Compound  Space group  System  Method  Result
orthorhombic Al6PAs5  No. 21  ε_biax = +1.5% in the (001) plane  PET-MAD-S 1.6 (machine-learned potential)  mean phonon thermal conductivity κph at a temperature of 300 K 49.30 W/m-K; Tr(κL)/3 at 300 K with zero isotopic mass variance 49.30 W/m-K
tetragonal Cu3Ir  No. 139  -  GGA-PBEsol  computed band-gap energy 0.00 eV